With r2SCAN, we obtain for Sc6Cr2InS3 (C2/m, #12) (remark: not the ground state) a mean distance between the chromium site and the 6 closest atoms of 3.030 Å.